Computed values

Calculations on Y2Zn7Al (space group P-4m2) with DFT-r2SCAN yield a reflectivity at 450 nm of 45 %, a reflectivity at 550 nm of 49 %, a reflectivity at 633 nm of 49 % and a reflectivity at 650 nm of 51 %. Calculations on ZrRh6In5 (space group #65) with DFT-r2SCAN yield a reflectivity at 450 nm of 52 %, a reflectivity at 550 nm of 50 %, a reflectivity at 633 nm of 50 % and a reflectivity at 650 nm of 50 %. With DFT-r2SCAN, we obtain for SrPt2Al3 (space group C2/m) a reflectivity at 450 nm of 44 %, a reflectivity at 550 nm of 66 %, a reflectivity at 633 nm of 70 % and a reflectivity at 650 nm of 71 %. With DFT-r2SCAN, we obtain for Ta3W4 (space group #139) a reflectivity at 450 nm of 51 %, a reflectivity at 550 nm of 54 %, a reflectivity at 633 nm of 56 % and a reflectivity at 650 nm of 57 %. Calculations on YZnAl4 (space group #63) with DFT-r2SCAN yield a reflectivity at 450 nm of 67 %, a reflectivity at 550 nm of 66 %, a reflectivity at 633 nm of 65 % and a reflectivity at 650 nm of 65 %. With DFT-r2SCAN, we obtain for Zr3PdPt2Ga2Al (space group #38) a reflectivity at 450 nm of 50 %, a reflectivity at 550 nm of 58 %, a reflectivity at 633 nm of 56 % and a reflectivity at 650 nm of 55 %. With DFT-r2SCAN, we obtain for Cu6Zn2Al (space group #12) a reflectivity at 450 nm of 56 %, a reflectivity at 550 nm of 58 %, a reflectivity at 633 nm of 81 % and a reflectivity at 650 nm of 83 %. With DFT-r2SCAN, we obtain for ZnInSnS4 (space group #74) a reflectivity at 450 nm of 28 %, a reflectivity at 550 nm of 24 %, a reflectivity at 633 nm of 20 % and a reflectivity at 650 nm of 20 %.